Simulation summary

DFT-PBEsol gives Fe6ZrGe4 (space group R-3m, no. 166) (remark: not the ground state) a formation energy from the elements of -0.29 eV atom⁻¹.